CuNi2Ti (space group No. 59) (with the a axis shorter than b) was studied in r2SCAN with spin–orbit coupling (remark: not checked against measurements), where its ρλ along the a axis at constant λ equals 9.05 ×10⁻¹⁶ Ω m², its ρλ along the b axis at constant λ equals 10.2 ×10⁻¹⁶ Ω m², its (ρ₀λ)_c, constant mean free path equals 22.1 ×10⁻¹⁶ Ω m² and its orientation-averaged ρ₀λ figure of merit in the constant-mean-free-path approximation equals 11.8 ×10⁻¹⁶ Ω m².

Within rev-vdW-DF2, the band of the Si-H stretch of SiH bonded to three Si (one mode per cell) at the reacting site after the step SiH2Cl2(g) → SiHCl2* + H* (at two bonded surface atoms (bare Ge and bare Ge)) on Si(110) surface with all other sites capped by H (1.3 nm² cell) (remark: the product may have lower forms) is found to have an average length of the stretching bonds of 1.504 angstrom.

Within HSE06 ΔSCF on r2SCAN+rVV10 geometries, a C atom (in CH3; bonded to 3 H, and to Al of the surface; one of 2 alike) of reacted InMe3 (split into CH3In (on O) and 2 × CH3 (on Al)) on bare (0001) surface of α-Al2O3 (coverage 0.73 per nm²) (remark: its lab check passed, but had no case like this; other products may be lower) is found to have a binding energy E_b of the carbon 1s level with respect to the vacuum level of the surface without adsorbates (calibrated to one measured line) of 288.31 eV.

Within HSE06 on r2SCAN geometries, an O atom (bonded to 2 In and 1 Zn at 1.93 to 2.09 Å) in In-Ga-Zn oxide (amorphous, 3:1:2 metal atomic ratio) (defect-free, quenched sample 2) (remark: such values missed their lab check; a learned potential made the glass) is found to have a ¹⁷O quadrupolar coupling constant C_Q of 5.41 MHz.

diffusion of the Ti self-interstitial along the (011) twin boundary in C54 TiSi2 (with a the shortest axis and c the longest) was studied in GGA-PBEsol (remark: not checked against measurements; a path might leave an antisite behind), where its migration energy along [100] equals 2.46 eV, its migration energy along [01-1] equals 1.07 eV, its minimum migration barrier over directions, relative to the bulk value equals -0.02 eV and its migration barrier in the easiest direction minus the bulk's, plus the segregation energy equals -1.87 eV.

Within LAK on r2SCAN geometries, an O atom (bonded to 2 In and 1 Zn; 1.71 Å from the defect) at interstitial H (charge +1; as a hydroxyl; nearest metals Zn at 2.4 Å, In at 2.6 Å, Ga at 2.6 Å, In at 2.8 Å and In at 3.1 Å) in In-Ga-Zn oxide (amorphous, 5:1:3 metal atomic ratio) (remark: such values missed their lab check; a learned potential made the glass; the sign means little, as η is near 1) is found to have a ¹⁷O quadrupolar coupling constant C_Q of 4.17 MHz.

Within ωB97M-V//ωB97X-D3(BJ), the gas-phase dissociation C2H5I⁺ → C2H5⁺ + I (parent molecule: iodoethane) (remark: not checked against measurements) is found to have a dissociation energy (T = 0 K) of 1.15 eV.

Within r2SCAN+rVV10//rev-vdW-DF2, the reaction MoCp2Cl2* → Mo(cyclo[CCHCHCHCH])CpCl2* + H* on Mo(110) (remark: this method puts whole depositions too far uphill) is found to have a reaction energy with each species adsorbed separately of -4.05 eV.

Within RPBE//rev-vdW-DF2, the surface reaction Al(CH3)2Cl(ads) + TaI5(ads) → Al(CH3)2ClI(ads) + TaI4(ads) on Al-terminated Al3Ta(110) (remark: close to its periodic image, so may depend on the cell's size; further bonds break past the saddle) is found to have a reaction barrier referenced to the separately adsorbed reactants of 1.20 eV.

Within harmonic transition-state theory on r2SCAN+rVV10//rev-vdW-DF2, dissociation of adsorbed HCN into CN* and H* on Si-terminated t-MoSi2(112) (tetragonal) (remark: the same calculation in rev-vdW-DF2 missed its lab check on barriers; the surface itself rearranges) is found to have a log10(k_f/s⁻¹) at 200 °C of 0.8, a log10(k_f/s⁻¹) at 300 °C of 3.0 and a log10(k_f/s⁻¹) at 400 °C of 4.6.

the aqueous cleavage of the As-O bond of As(OH)2-OAs(OH)2 (a cluster model of the native oxide of a III-V compound of As) by HF (3 further explicit waters, etchant at 1 mol/L, direct path with no adduct) was studied in B3LYP-D4/C-PCM (remark: this method missed its lab check), where its ΔG at 25 °C from the lower to the upper of the two points defining the ωB97M-V barrier equals 62.6 kJ mol⁻¹.

the reaction P(CF3)3(g) → P(CF3)2(g) + CF3(g) was studied in r2SCAN-D4//ωB97X-D3(BJ) (remark: not checked against measurements), where its bond cleavage energy at 0 K equals 2.72 eV.

hexagonal ZnO (P63mc) in which Ga substitutes for 2.08% of the Zn (dopant concentration 8.8×10²⁰ cm⁻³) (periodic array of neutral dopants, at the undoped r2SCAN lattice, no spin-orbit coupling) was studied in r²SCAN (remark: not checked against measurements), where its E_F relative to the CB edge (undoped host, equal number of excess electrons, jellium countercharge) equals 1.064 eV.

Within r2SCAN + Landauer transport, the fcc Cu(111) / about 15 Å of melt-quenched TaN / fcc Cu(111) junction (mean of 3 small samples, listed from the bottom up, close-packed rows parallel, the two leads aligned) (remark: this method missed its lab check on sharp joins of pure metals; a learned potential made the glass) is found to have a specific resistance of 5.75 fΩ m².

Within ωB97M-V without VV10//ωB97X-D3(BJ), gaseous MoCl5(OH) (name: pentachloro(hydroxo)molybdenum) (remark: not checked against measurements) is found to have a mean electronic polarisability at zero frequency of 20.4 Å^3.

An O atom (bonded to 1 In and 2 Ga; 2.57 Å from the defect) at interstitial H (charge -1; as a hydroxyl; nearest metals Ga at 2.4 Å, Ga at 2.5 Å, Ga at 2.5 Å, Ga at 2.8 Å and In at 2.9 Å) in amorphous In-Ga oxide (In:Ga = 1:1) was studied in r²SCAN (remark: such values missed their lab check; a learned potential made the glass; it may ionize in a larger cell; metals trap two of the electrons, and in HSE06 such forms are almost never as stable as charge +1; includes a lasting rearrangement of the glass), where its ¹⁷O quadrupolar coupling constant C_Q equals -3.12 MHz and its asymmetry η_Q of the quadrupole coupling tensor equals 0.43.

Within GGA-PBEsol, a rutile TiO2/SnO2 (001) superlattice (1 and 1 cation planes in turn, stress-free, space group Cmm2) (remark: not checked against measurements) is found to have a lowest Γ-point optical phonon frequency (24-atom cell, no LO-TO splitting) of 52 cm^-1 and a highest optical phonon frequency at q = 0 (24-atom cell, no non-analytical correction) of 769 cm^-1.

Within r²SCAN, an O atom (neighbours Ga at 1.86 Å (which has 4 O), Ga at 2.14 Å (5 O), In at 2.25 Å (4 O), In at 2.52 Å (4 O); 2.91 Å from the defect) at an O vacancy (charge +1; the missing O was bonded to 2 In, 1 Ga and 1 Zn; nearest metals In at 2.0 Å, In at 2.0 Å, Ga at 2.2 Å, Zn at 2.5 Å and Zn at 3.6 Å) in In-Ga-Zn oxide (amorphous, 1:3:2 metal atomic ratio) (remark: a learned potential made the glass; this form is never the stable one in HSE06) is found to have a N_s↑ − N_s↓ in the atom's PAW sphere of 0.017 electrons and a p spin population ρ_p inside the atom's PAW sphere of 0.063 electrons.

the reaction Al(CH3)3* → Al(CH3)2* + CH3* on Al-terminated RuAl(100) precovered with 2.8 CH3 per nm² (1.07 nm² cell) was studied in harmonic transition-state theory on RPBE//rev-vdW-DF2 (remark: may be too fast, as any rise to the separated fragments isn't counted), where its log10(k_f/s⁻¹) at 200 °C equals 3.6, its log10(k_f/s⁻¹) at 300 °C equals 5.3, its log10(k_f/s⁻¹) at 400 °C equals 6.5 and its log10 of the probability of reaction per impinging gas molecule at 300 °C, provided the layer does not block it equals -10.8.

Within HSE, Be(Hf) in m-HfO2 (net spin 1 μB at charge -1 and 0 μB at charge -2) (remark: it has rearranged away from the named sites; one charge is never the lowest (negative U); the host also self-traps holes; such energies were too low in their lab check) is found to have a vertical photoionization energy for hole emission from charge state -1 of 2.47 eV.

Within r²SCAN, O on P's site next to Zn on Ga's site in zinc-blende GaP (space group F-43m) (net spin 0 μB at charge 0 and 1 μB at charge -1) (remark: one charge is never the lowest (negative U)) is found to have a ΔQ (0/-1) of 6.86 amu^½ Å and a maximum displacement of any atom between the q = 0 and q = -1 geometries of 0.68 angstrom.

an N DB (backed by 2 Ga + 1 Al) near the Al2O3/Al0.25Ga0.75N(0001) interface (1.1 Å into the Al0.25Ga0.75N from interface 2, the N face, (000-1), of Al0.25Ga0.75N against Al2O3, total charge 0, reaction: N• + H2 → N-H + H) was studied in LC-ωPBE (remark: one path at one site in one model; not checked against measurements), where its final-state energy relative to the isolated neutral dangling bond and gas-phase H2 equals 0.19 eV and its reaction energy for infinitely separated reactants and products equals -0.37 eV.

Ag(C) in diamond (C) (in its lowest form at each charge) was studied in DD-r2SCAN, where its triply degenerate eigenvalue of the elastic dipole tensor (q = 0, > 0 for dilatation of the crystal) equals 40.6 eV.

an isolated pair of neutral Mg and Cs atoms (lowest electronic state found, spin-unrestricted) was studied in scalar-relativistic r2SCAN, where its 2M_S at R = 2.2 Å equals 1, its 2M_S at R = 2.4 Å equals 1, its 2M_S at R = 2.6 Å equals 1, its 2M_S at R = 2.8 Å equals 1, its 2M_S at R = 3 Å equals 1 and its 2M_S at R = 3.25 Å equals 1.

the reaction AlHF* → AlH* + F* on Rh(111) was studied in RPBE//rev-vdW-DF2 (remark: a bond is so stretched that an adsorbate may be little more than its pieces), where its E_a from the adsorbed reactant equals 2.45 eV.

Within HSE, interstitial H near SiO2-covered polar faces of GaN (0.1 Å into the amorphous SiO2 from interface 2, the N face, (000-1), of GaN against SiO2, bonded to 1 N at charge +1, bonded to 1 Si at charge -1) (remark: one site in one model; shallow levels aren't counted) is found to have a q (E_VBM ≤ E_F ≤ E_CBM, GaN) of 1 e.

Within LAK + defect scattering theory, Cl(i) in Si2W (space group No. 139) (remark: not checked against measurements; only the initial slope, as a whole at.% may add far less; may not be converged with the cell's size) is found to have a direction-averaged residual resistivity per atomic percent in the dilute limit of 51.0 μΩ cm per at.%.

the gas-phase dissociative ionization e⁻ + Ir(iPr-amd)(CO)2 → Ir(iPr-amd)(CO) + CO⁺ + 2 e⁻ (iPr-amd: N,N'-diisopropylacetamidinato) was studied in ωB97M-V//ωB97X-D3(BJ) (remark: not checked against measurements), where its thermochemical threshold at 0 K equals 16.94 eV.

Interstitial H next to interstitial H in ZrSiO4 (space group I41/amd) (in its lowest form at each charge) was studied in HSE (remark: the pair may not be bound; not checked against measurements), where its (2+/0) transition level above the valence band equals 3.87 eV, its pressure coefficient of the energy separation from the VBM up to the (+2/0) level equals -1 meV/GPa and its pressure coefficient of E_C − ε(+2/0) equals 29 meV/GPa.

Within RPBE, substitutional Al on the Si site at the Si-terminated CoSi2(111)/β-Si3N4(0001) coincidence interface (one solute atom per 0.49 nm², matched at 4:1 surface cells, rotated by 0°, Si3N4 strained by -1.2% and -1.2%) (remark: the same calculation in r2SCAN missed its lab check; an idealized interface, with no sites tried inside the Si3N4; the fracture surfaces are metastable) is found to have a change in ideal work of separation per segregant atom, Rice-Wang thermodynamic model, segregant on the CoSi2 fracture surface (negative if embrittling) of 0.21 eV.

Within rev-vdW-DF2, PF3 adsorbed on the Al/Ni-terminated NiAl(110) surface (remark: this method missed its lab check on binding energies) is found to have an adsorption free energy in the harmonic approximation at 200 °C and 10 Pa of 0.23 eV, an adsorption free energy in the harmonic approximation at 300 °C and 10 Pa of 0.48 eV and an adsorption free energy in the harmonic approximation at 400 °C and 10 Pa of 0.72 eV.

Within rev-vdW-DF2//r2SCAN+rVV10, the reaction Si3H8(g) → SiH(SiH3)2* + H* (dissociative adsorption) at neighbouring atoms of two dimers in one row (bare Ge and bare Ge) on 2×1 reconstruction of the clean Si(001) surface (2.36 nm² cell) (remark: not checked against measurements) is found to have an adsorption energy of the reactant before it reacts (negative values mean binding) of -0.67 eV.